{"compound": "HgMg2STe2", "space_group": "#156", "method": "GGA-PBE", "remark": "doubtful: the gap is so narrow that the bands may be inverted", "me* [m0]": 0.06}
{"compound": "Be12Co", "space_group": "#139", "system": "-1% biaxial strain in the (001) plane", "method": "PET-OMat-S (machine-learned potential)", "energy difference ΔE with respect to the unstrained lattice [meV atom⁻¹]": 1.714, "mean biaxial stress (tension positive) [GPa]": -3.471}